Calculated properties

r²SCAN gives the 99Ru Mössbauer spectrum of tetragonal FeO<sub>6</sub>Ru<sub>2</sub> [P4<sub>2</sub>/mnm] an isomer shift at Ru nuclei with respect to a metallic Ru absorber of -0.10 mm/s, a ruthenium nuclear quadrupole coupling e²Qq of 0.46 mm/s, a V<sub>zz</sub>(Ru) of 5.99 ×10²¹ V/m² and an EFG asymmetry (Ru) of 0.80.